DFT results

compound & space group & system & functional & remark & result \\
\hline
rhombohedral CrCsTe$_2$ & R3m, No. 160 & +1% biaxial strain in the (0001) plane, other dimensions held & PBEsol & - & mean distance to the nearest neighbour 3.002 Å; shortest distance from Te to its first shell of neighbours 2.765 Å; longest distance from Te to its first shell of neighbours 2.772 Å \\
trigonal PtCo$_2$TiSi$_5$ & P3m1, No. 156 & on the lattice of TiCo2NiSi5 & r2SCAN & - & mean distance to the nearest neighbour 2.268 Å; mean distance from the Pt site to its 8 nearest neighbours 2.441 Å \\
orthorhombic NiFe$_{13}$ & Amm2, No. 38 & +1.5% biaxial strain in the (100) plane, other dimensions held & PBEsol & doubtful & mean distance to the nearest neighbour 2.400 Å; shortest distance from Fe to its first shell of neighbours 2.388 Å; longest distance from Fe to its first shell of neighbours 2.547 Å \\
tetragonal Ru$_8$Ta & I4/mmm, No. 139 & +1% uniaxial strain along [001], other dimensions held & r2SCAN & - & mean distance to the nearest neighbour 2.650 Å; shortest distance from Ta to its first shell of neighbours 2.752 Å; longest distance from Ta to its first shell of neighbours 2.771 Å \\